First-principles data

* Ag2In3 [P4/mbm], (100) surface, 3.7 Å film: DFT-r2SCAN (remark: doubtful) vacuum work function 3.9 eV
* trigonal Nb3MoCo8 [P3m1], neutral Nb vacancy defect (next to 12 Co, 1 Mo and 3 Nb), 36 atoms per supercell, pure elements as reference: DFT-r2SCAN formation energy 2.5 eV